DFT results

When the reaction Mo(HCl)(NH)* → Mo(NH)* + HCl* on Mo/N-terminated β-Mo2N(001) is calculated with harmonic transition-state theory on rev-vdW-DF2 (remark: this method missed its lab check on barriers; the program warned about an electronic state), the log10 of the site-normalized backward rate constant in s⁻¹ at unit coverages, 300 °C is 9.7. When the dissociation of adsorbed SiH2I2 into adsorbed SiH2I and I on the Si-terminated C54-TiSi2(111) surface precovered with 4.4 CH3CH(CH3)O/nm² (1.36 nm² cell) is calculated with harmonic transition-state theory on rev-vdW-DF2 (remark: this method missed its lab check on clean surfaces' barriers; the surface itself rearranges; the layer rearranges into a higher form than its reference, and a lower one may exist; the layer has a lower arrangement that the search missed; counts from the reactant's rearranged layer; the top may be too high, as its layer is in a higher form than the reactant's; the search may have missed a lower arrangement of the layer; getting through the layer probably has a higher barrier; no saddle, and the path may rise further), the log10 of the site-normalized backward rate constant in s⁻¹ at unit coverages, 300 °C is 2.5.